First-principles data

- cesium thallium aluminum chloride (Cs2TlAlCl6) (Fm-3m), +1.5% (111) biaxial strain, out-of-plane dimension fixed: DD-PBE0 theoretical smallest direct gap 6.528 eV
- strontium lead hafnium oxide (SrPbHf2O6) (Imm2), +1.5% (100) biaxial strain, out-of-plane dimension fixed: DFT-PBEsol median energy of the optical transitions 6.615 eV, energy relative to the unstrained cell 7.016 meV/atom, mean in-plane stress, positive in tension 5.645 GPa
- Ba4TeSI2 (Imma): DFT-PBEsol energy of formation -1.77 eV/atom
- magnesium vanadium oxide (MgVO3) (Cmcm): DFT-r2SCAN lattice constant a 5.247 Å, lattice constant b 10.11 Å, lattice constant c 5.225 Å, density 2.953 g/cm³, mean distance to the nearest neighbour 1.827 Å, shortest distance from O to its first shell of neighbours 1.657 Å